We ran optB88-vdW//rev-vdW-DF2 on the reaction Mo(C6H6)(CO)3* → Mo(cyclo[CCHCHCHCHCH])(CO)3* + H* on Mo(110) (remark: this method puts whole depositions too far uphill) and found that its reaction energy with each species adsorbed separately is -0.12 eV.
We ran optB88-vdW//rev-vdW-DF2 on the surface reaction CCHCHC(CH)CHC* + O* ⟶ CCHCHC(C)CHC* + OH* on the Ru(0001) slab (remark: not checked against measurements) and found that its reaction energy with each species adsorbed separately is 0.52 eV.